{"compound": "ordered PbSnSe₀.₅STe₀.₅", "space_group": "Amm2", "method": "HSE06", "remark": "doubtful: it includes the strain energy of another functional's geometry", "E_mix (ref. Pb₂Sn₂S₃Te and Pb₂Sn₂Se₃Te, both Amm2) [meV atom⁻¹]": 4.189}